Calculated properties

AlGa3 in Pm-3m by PBEsol (remark: doubtful) => enthalpy of mixing ΔH_mix with respect to pure Fm-3m aluminum and Fm-3m gallium 22.95 meV per atom
tetragonal ordered Al0.5Ga0.5 in #123 by revPBE (remark: doubtful: it includes the strain energy of another functional's geometry) => enthalpy of mixing ΔH_mix with respect to pure Fm-3m aluminum and Fm-3m gallium 42.14 meV per atom